Computed values

formula; symmetry; system; method; remark; formation energy [eV]
Rh4Co; #87; neutral Co antisite on the Rh site, 30-atom supercell, Co-rich conditions; HSE06; doubtful: it includes the strain energy of another functional's geometry; -0.41
ordered In0.5Al0.5Se; #9; neutral Al monovacancy, vs. pure elements, 32 atoms/cell; HSE06; doubtful: it includes the strain energy of another functional's geometry; 2.45
Sr2PtNiO6; #148; neutral Sr monovacancy, vs. pure elements, 40 atoms/cell; r2SCAN; -; 8.90
NbRh5Si; #123; neutral Rh antisite on the Nb site, vs. pure elements, 28 atoms/cell; r2SCAN+SOC; doubtful: it includes the strain energy of another functional's geometry; 2.93
K2NaAg3C6N6; #162; neutral N monovacancy, vs. pure elements, 36 atoms/cell; HSE06; -; 5.58
Zr2In9; #147; neutral In monovacancy (10-fold site), 33-atom supercell, In-rich conditions; PET-OMat-S (machine-learned potential); -; 0.54
BaTiV2O8; #12; neutral Ba monovacancy, vs. pure elements, 48 atoms/cell; HSE06; doubtful: it includes the strain energy of another functional's geometry; 12.36
Lu2Te3; R-3; neutral Cu interstitial, 30-atom cell, Te-rich; r2SCAN; -; 1.32
Ti5TaSb2; P-4m2; neutral Ta-on-Sb antisite, 32-atom cell, from the pure elements; PBEsol; -; 1.15
SnGe5Te6; #6; neutral Ge monovacancy (site 1 of 3), vs. pure elements, 24 atoms/cell; HSE06; doubtful: it includes the strain energy of another functional's geometry; 0.61
RbKBrI; #123; neutral Br monovacancy, vs. pure elements, 32 atoms/cell; AM05; doubtful: it includes the strain energy of another functional's geometry; 4.67
Ca3TaN3; #63; neutral Ar at an interstitial site, vs. pure elements, 28 atoms/cell; r2SCAN; -; 4.59
Ta2Nb2Mn; I4/mmm; neutral Ta vacancy, 25-atom cell, from the pure elements; optB86b-vdW; doubtful: it includes the strain energy of another functional's geometry; 4.10
Pd3Cu5; #65; neutral Cu monovacancy (site 2 of 3), 32-atom supercell, Cu-rich conditions; r2SCAN+D3(BJ); doubtful: it includes the strain energy of another functional's geometry; 1.48
AgZn2GaO4; #121; neutral Ga antisite on the Ag site, vs. pure elements, 32 atoms/cell; SevenNet-0+D3(BJ) (machine-learned potential); -; -0.88
In5AlAs3Sb3; Pm; neutral As vacancy (site 1 of 3), 24-atom cell, from the pure elements; PET-OMat-S (machine-learned potential); -; 2.04